Within RPBE, Ni at the [1-10] Σ19 (116) symmetric tilt grain boundary in bcc Mo (A = 0.61 nm² per solute) (remark: only its sign in r2SCAN was checked against measurements) is found to have a Rice-Wang change in the work of separation per solute atom (negative if embrittling) (solute left where the cleavage finds it) of -0.05 eV.